Formula  Case  Method  Remark  Result
amorphous In-Zn mixed oxide with a molar In-to-Zn ratio of 1:5  Zn atom (with a share of the trapped electrons; neighbours O at 1.91 and 2.03 Å; nearest metal Zn at 2.34 Å; 2.6 Å from the defect) at interstitial H (charge -1; as a hydroxyl; nearest metals Zn at 2.3 Å, Zn at 2.3 Å, Zn at 2.6 Å, In at 2.6 Å and In at 2.6 Å)  r2SCAN  such values missed their lab check; a learned potential made the glass; metals trap two of the electrons, and in HSE06 such forms are almost never as stable as charge +1  electric quadrupole interaction constant C_Q(⁶⁷Zn) 44.4 MHz; asymmetry parameter η of the electric field gradient tensor 0.42
amorphous Ga-Zn mixed oxide with a molar Ga-to-Zn ratio of 1:2  Zn atom (bonded to 5 O; to 4 O without the defect; 2.69 Å from the defect) at interstitial H (charge -1; as a hydroxyl; nearest metals Zn at 2.3 Å, Zn at 2.4 Å, Zn at 2.6 Å, Zn at 2.7 Å and Ga at 3.0 Å)  r2SCAN  such values missed their lab check; a learned potential made the glass; metals trap two of the electrons, and in HSE06 such forms are almost never as stable as charge +1; includes a lasting rearrangement of the glass  electric quadrupole interaction constant C_Q(⁶⁷Zn) 8.7 MHz; asymmetry parameter η of the electric field gradient tensor 0.29
amorphous Ga-Zn oxide (Ga:Zn = 1:5)  Zn atom (bonded to 4 O; 3.88 Å from the defect) at interstitial H (charge -1; as H on metal; nearest metals Zn at 1.6 Å, Zn at 1.7 Å, Zn at 2.7 Å, Zn at 2.9 Å and Zn at 3.0 Å)  HSE06 on r2SCAN geometries  such values missed their lab check; a learned potential made the glass; usually not the lowest form at this charge; includes a lasting rearrangement of the glass  electric quadrupole interaction constant C_Q(⁶⁷Zn) 29.3 MHz
amorphous Ga-Zn mixed oxide with a molar Ga-to-Zn ratio of 1:1  Zn atom (bonded to 4 O and 1 H; to 4 O without the defect; 1.46 Å from the defect) at an O vacancy holding one H (charge -1; as H on metal; the missing O was bonded to 1 Ga and 2 Zn; nearest metals Zn at 1.5 Å, Zn at 2.1 Å, Ga at 2.7 Å, Ga at 2.9 Å and Ga at 3.4 Å)  HSE06 on r2SCAN geometries  such values missed their lab check; a learned potential made the glass; metals trap two of the electrons  electric quadrupole interaction constant C_Q(⁶⁷Zn) 39.0 MHz
amorphous In-Zn mixed oxide with a molar In-to-Zn ratio of 1:2  Zn atom (bonded to 4 O; 3.41 Å from the defect) at interstitial H (charge -1; as a hydroxyl; nearest metals Zn at 2.2 Å, Zn at 2.5 Å, Zn at 2.6 Å, In at 2.8 Å and In at 2.9 Å)  r2SCAN  such values missed their lab check; a learned potential made the glass; it may ionize in a larger cell; metals trap two of the electrons, and in HSE06 such forms are almost never as stable as charge +1  electric quadrupole interaction constant C_Q(⁶⁷Zn) 27.9 MHz; asymmetry parameter η of the electric field gradient tensor 0.41
amorphous indium gallium zinc oxide with an atomic ratio of In:Ga:Zn = 1:3:6  Zn atom (with a share of the trapped electrons; neighbours O at 1.97, 2.09 and 2.21 Å; nearest metal Ga at 2.55 Å; 1.3 Å from the defect) at an O vacancy with one H 2.5 Å away (charge -1; as H on metal; the missing O was bonded to 1 Ga and 2 Zn; the metals nearest to the vacant site are Zn at 1.3 Å, Ga at 1.7 Å, Ga at 2.8 Å, Zn at 2.9 Å and Zn at 3.4 Å)  LAK on r2SCAN geometries  such values missed their lab check; a learned potential made the glass; metals trap two of the electrons, and in HSE06 such forms are almost never as stable as charge +1  electric quadrupole interaction constant C_Q(⁶⁷Zn) -24.3 MHz; asymmetry parameter η of the electric field gradient tensor 0.51
amorphous In-Zn mixed oxide with a molar In-to-Zn ratio of 1:3  Zn atom (bonded to 4 O; 2.04 Å from the defect) at an O vacancy with one H 3.2 Å away (charge -1; as H on metal; the missing O was bonded to 4 Zn; the metals nearest to the vacant site are Zn at 1.5 Å, Zn at 1.6 Å, Zn at 2.0 Å, Zn at 2.7 Å and Zn at 3.2 Å)  HSE06 on r2SCAN geometries  such values missed their lab check; a learned potential made the glass; it may ionize in a larger cell; metals trap two of the electrons, and in HSE06 such forms are almost never as stable as charge +1; the sign means little, as η is near 1  electric quadrupole interaction constant C_Q(⁶⁷Zn) 8.5 MHz